compound	space group	method	spin wave stiffness [meV Å²]	exchange stiffness [pJ/m]
Sr2RuNbO6	I4/m, no. 87	r2SCAN meta-GGA	1030	3.3
Ac3Ni2GaO9	P-3m1	r2SCAN meta-GGA	562	2.5
V3Cr3Ga2	R32, no. 155	r2SCAN meta-GGA	6560	36
Ba3SrRh2O9	P-3m1	r2SCAN meta-GGA	205	1.5